At the WC level, TiS (P6₃/mmc, hexagonal) (-2.4% uniaxial strain along [1-100]) shows a density of electronic states g(E) within roughly 0.2 eV on either side of the Fermi level of 0.572 states/eV per atom and a ⟨vF⟩ of 2.698 10⁵ m/s.